DFT results

[r2SCAN] Au [Fm3̄m], Bi impurity (remark: this method missed its lab check on differences between solutes): activation energy for vacancy-mediated diffusion at equilibrium, referenced to the most stable site = 0.67 eV
[RPBE on r2SCAN geometries] Ag [Fm3̄m], Ru impurity (remark: the same calculation in r2SCAN missed its lab check on differences between solutes): activation energy for vacancy-mediated diffusion at equilibrium, referenced to the most stable site = 1.72 eV